With rev-vdW-DF2, we obtain for Ru(CH2)/Ru(0001) a nearest-neighbor distance from adsorbate Ru to surface Ru of 2.37 Å, a closest C(ads)–Ru(surf) contact of 2.08 Å, a Ru–C bond distance in the adsorbate of 2.01 Å and a C–H bond distance in the adsorbate of 1.10 Å.